DFT results

| Compound | Case | Method | Remark | Result |
|---|---|---|---|---|
| hydroxylated α-cristobalite SiO2(101) with 4.9 single silanols per nm² | reaction O-MoCl4* + H2S → O-MoCl3(SH)* + HCl (co-reactant's ligand exchange; following O-H* + MoCl5 → O-MoCl4* + HCl; the grafted Mo is bonded to one O of the surface), in-plane supercell area 1.63 nm² | transition-state theory on HSE06-D3(BJ)//r²SCAN+rVV10 with a CCSD(T) cluster correction | r2SCAN+rVV10 missed its lab check on barriers; the products lie above the transition state | log10(rate/s⁻¹) per free site from the gas at 1 Torr, 100 °C 0.6; log10(rate/s⁻¹) per free site from the gas at 1 Torr, 200 °C 0.7; log10(rate/s⁻¹) per free site from the gas at 1 Torr, 300 °C 0.9; log10(rate/s⁻¹) per free site from the gas at 1 Torr, 400 °C 1.0; common logarithm of the rate constant in s⁻¹ for the adsorbed reactant to cross the barrier at 100 °C 3.4; common logarithm of the rate constant in s⁻¹ for the adsorbed reactant to cross the barrier at 200 °C 5.4 |
| Si(100)-(2×1) slab fully F-capped at the dimers, one F per dimer atom | etch step (*Si)SiF3 + HF(g) → *SiH + SiF4(g) (HF breaking the last Si-Si back bond; once the site has reacted with 2 F2; Ge in place of one of the site's Si neighbours), 1.18 nm² slab cell | transition-state theory on HSE06-D3(BJ)//r²SCAN+rVV10 | r2SCAN+rVV10 missed its lab check on barriers | log10(rate/s⁻¹) per free site, from the gas at 1 Torr and 25 °C -19.2; log10(rate/s⁻¹) per free site, from the gas at 1 Torr and 250 °C -10.1; log10(rate/s⁻¹) per free site, from the gas at 1 Torr and 600 °C -5.1; lg(k/s⁻¹) at 25 °C, reactant already adsorbed -12.5; lg(k/s⁻¹) at 250 °C, reactant already adsorbed -2.4 |
| Cl/Si(001)-(2×1) | reaction GeH2(g) + Cl* → GeH2Cl* (insertion in a surface bond) at a surface Ge atom next to Si, in-plane supercell area 2.36 nm² | transition-state theory on RPBE//r²SCAN+rVV10 | not checked against measurements; a barrierless path may exist | log10(rate/s⁻¹) per free site from the gas at 1 Torr, 400 °C -0.8; log10(rate/s⁻¹) per free site from the gas at 1 Torr, 600 °C -0.2; log10(rate/s⁻¹) per free site from the gas at 1 Torr, 800 °C 0.2; log10(rate/s⁻¹) per free site from the gas at 1 Torr, 1000 °C 0.5 |